First-principles data

cubic NbRh₂Zn in Fm-3m | rMS-RPBEl | average volume per atom 15 Å^3/atom
tetragonal Ir₂MoTa in I-4m2 | MACE-MPA-0 (machine-learned potential) | formation energy -0.3 eV per atom
tetragonal Li₂PbRaSe₄ in I-42m | HISS | computed Eg 2.1 eV
tetragonal RuY₂Zn in P4/mmm | GGA-PBEsol | ρλ figure of merit for basal-plane transport 10.15 10⁻¹⁶ Ω m² | c-axis resistivity–mean free path product 11.20 10⁻¹⁶ Ω m² | Poisson's ratio (Hill) 0.307 | vL (polycrystal) 4.426 km s⁻¹ | polycrystalline transverse sound velocity 2.338 km s⁻¹ | elastic Debye temperature θD 284.4 K
trigonal Cd₅HgSe₂Te₄ in P3m1 | r²SCAN | conduction-band effective mass 0.06 mₑ
HfMg5 in P2/m | r²SCAN | crystallographic density Dx 3.790 g/cm3 | mean nearest-neighbor separation 3.046 angstrom | mean Hf–neighbor distance (12 nearest neighbors) 3.140 angstrom
monoclinic ordered GaP₀.₂₅As₀.₇₅ in Pm, in the Al₄PAs₃ lattice | r²SCAN | mean nearest-neighbor separation 2.414 angstrom | average Ga-site bond length (4 nearest neighbors) 2.436 angstrom
trigonal ordered In₀.₃₇₅Ga₀.₆₂₅Se₀.₆₂₅S₀.₃₇₅ in P3m1, (0001) biaxial strain, ε = -0.75% | r2SCAN+D3(BJ) | lattice strain Δd/d0 of the (0001) planes 0.483 %
rhombohedral GdNaSe₂ in R-3m, (0001) biaxial strain, ε = -1.6% | GGA-PBEsol | average volume per atom 25 Å^3/atom
Na2AgP in Cmcm | PET-OMAD-S+D3(BJ) (machine-learned potential) (remark: without LO-TO splitting) | highest optical phonon frequency at Γ 343 cm-1
trigonal Br₆HfLi₂ in P-31m | LDA | hole effective mass (harmonic mean over directions) 0.703 mₑ | VRH shear modulus G 13.42 GPa | VRH-averaged elastic modulus E 33.60 GPa | C11 53.49 GPa | C12 14.73 GPa
trigonal Cr₆O in P-31m | PET-MAD-S 1.6 (machine-learned potential) | min. optical phonon freq. at Γ (imag. as negative) -97.09 cm-1